Simulation summary

formula	symmetry	method	result
Cu6 La6 O17	P312	r²SCAN	mean phonon frequency 303 cm⁻¹; first-moment Debye temperature 580 K; maximum phonon gap 8 cm⁻¹; zero-point energy 56.3 meV/atom; specific heat cv at 298 K 0.397 J g⁻¹ K⁻¹
Be3 O4 Zn1	I-42m	r²SCAN	average frequency weighted by the Zn partial VDOS 218 cm⁻¹; average frequency weighted by the Be partial VDOS 638 cm⁻¹; average frequency weighted by the O partial VDOS 531 cm⁻¹